Calculated properties

1. Si3N4 (amorphous, with F and NH, rearranged), one impact of a neutral 5 eV O atom, normal incidence aimed 1.77 Å from H and 1.30 Å from N, the first 0.7 Å above the top and the second at the top, slab at 0 K, at F_max on the projectile: r2SCAN molecular dynamics (remark: one trajectory, not a mean; a learned potential made the glass) force F exerted on the projectile 19.1 eV/Å, distance between the projectile and the nearest Si atom 1.39 Å, projectile depth below the topmost host atom (negative if above) 0.14 Å
2. Si(100)-(2×1), with one Br on each dimer atom, one impact of a neutral 75 eV Ar atom, incident along the normal, aimed at a point 0.1 Å from the highest Si atom, on a line that passes 0.77 Å from Br 2.1 Å above the top and 0.10 Å from Si at the top, slab at 0 K, at the moment of the greatest force on the projectile: r2SCAN molecular dynamics (remark: one trajectory, not a mean) force F exerted on the projectile 114.5 eV/Å, distance between the projectile and the nearest Br atom 1.35 Å, projectile depth below the topmost host atom (negative if above) -2.93 Å